{"formula": "InGaZnO4 in the amorphous state", "case": "O atom (neighbours Ga at 1.83 Å (which has 4 O), Ga at 1.85 Å (3 O), Zn at 2.09 Å (5 O); 3.67 Å from the defect) at an O vacancy (charge +1; the missing O was bonded to 1 In and 3 Ga; nearest metals Ga at 2.0 Å, Ga at 2.3 Å, Ga at 2.4 Å, In at 2.5 Å and Ga at 3.7 Å)", "xc": "LAK on r2SCAN geometries", "remark": "a learned potential made the glass; it may ionize in a larger cell; this form is never the stable one in HSE06", "s contribution to the local spin moment in the PAW sphere [electrons]": 0.006, "atomic p spin population (PAW sphere) [electrons]": 0.047}